Calculated properties

BiInHf2O8 (P2)
functional: r²SCAN
bulk modulus: 154 GPa

Ti₄N₅ (I4/m, tetragonal)
functional: r²SCAN
bulk modulus: 238 GPa

Ga₂Hf₅B₈ (P6̄m2, hexagonal)
functional: r²SCAN
bulk modulus: 193 GPa

ReW₃BaN₅ (P4mm, tetragonal)
functional: r²SCAN+rVV10
bulk modulus: 204 GPa

AlSc₂ZnCuO₆ (P2/m, monoclinic)
functional: r²SCAN
bulk modulus: 173 GPa

PdSe (P4₂/mmc, tetragonal)
functional: r²SCAN
bulk modulus: 90 GPa

Ca5B3N6 (Im-3m)
functional: r²SCAN+rVV10
bulk modulus: 98 GPa

KHf₁₂B₁₆Bi₇ (P3m1, trigonal)
functional: r²SCAN+rVV10
bulk modulus: 62 GPa

HfTi2C2Sb2 (R-3m)
functional: r²SCAN
bulk modulus: 59 GPa

NaSb₂Te₄ (R3̄m, rhombohedral)
functional: r²SCAN+rVV10
bulk modulus: 32 GPa

ScTi2Ru4Bi (I4/mmm)
functional: GGA-PBEsol
bulk modulus: 206 GPa

Nd₃Si₆N₁₁ (P2₁/c, monoclinic)
functional: r²SCAN
bulk modulus: 178 GPa